* w-aluminum nitride, boron substitutional on aluminum next to a magnesium substitutional on aluminum, charge 0, spin 1/2, about Cs symmetry, nucleus: Al with 4 N at 1.84 to 1.89 Å, 1.89 Å from the atom with the most spin, mean of 2 alike: DD-PBE0 on HSE06 geometries aluminum-27 nuclear quadrupole coupling eQV_zz/h 4.83 MHz, Voronoi spin population of the atom 0.000 electrons